Formula	Space group	System	Method	Remark	Result
YF3	Pnma	interstitial Co diffusion, orthorhombic, q=+3	r2SCAN	only the highest hops were relaxed with spin polarisation; At the saddle of hop 3 the triplet is lower still, by 0.06 eV, so the defect may change its spin there; At the saddle of hop 2 the triplet is lower still, by 0.12 eV, so the defect may change its spin there; If the spin changes on the way, to 4 unpaired electrons, the barrier in r2SCAN could be as low as 2.11 eV	migration barrier (at least along [0 1 0]) 2.52 eV
hexagonal GeSb2Te4	R-3m	vacancy-mediated Ge self-diffusion, ion charge: 2, path: the easiest	r2SCAN+rVV10 on a learned potential's paths	-	migration barrier 1.61 eV
MgO	Fm-3m	La migration by the interstitial mechanism, rock-salt, charge +3	HSE06	The forms with the most distant displaced atom had only the larger supercell's lighter search, so a lower path is likelier than usual; Form A was met only in that search, so a lower form is likelier than usual too; In r2SCAN a form with the displaced Mg atom 7.5 Å from the guest lies within 0.3 eV of form A, so the defect may break up before it travels	migration barrier (in all three dimensions) 3.92 eV
SiC	F-43m	interstitial Mn diffusion, 3C, q=+1	r2SCAN	only the highest hops were relaxed with spin polarisation; At the saddle of hop 1, ⟨S²⟩ is above 1, so a quintet or higher spin is mixed in too; At the saddle of hop 1 the triplet is lower still, by 0.15 eV, so the defect may change its spin there; Yamaguchi's spin projection, with the triplet's ⟨S²⟩ of 2.58, would put the pure singlet at the saddle of hop 1 at roughly 3.7 eV; If the spin changes on the way, to 4 unpaired electrons, the barrier in r2SCAN could be as low as 2.45 eV; If the spin changes on the way, to 2 unpaired electrons, the barrier in r2SCAN in the smaller cell could be as low as 3.25 eV	migration barrier (at least along [0 1 -1]) 3.45 eV
Al2O3	C2/m	F–vacancy pair moving on the O sublattice, θ-phase, q=+1	r2SCAN	only the highest hops were relaxed with spin polarisation	migration barrier (at least along [0 1 0]) 3.53 eV; top of the highest hop in which the guest moves 3.25 eV
Nb2B3	Cmcm	interstitial B diffusion, path: the easiest	r2SCAN on a learned potential's paths	-	migration barrier 1.68 eV
Sr2Nb5O9	P4/mmm	O migration by the vacancy mechanism, path: the easiest	r2SCAN on a learned potential's paths	-	migration barrier 1.21 eV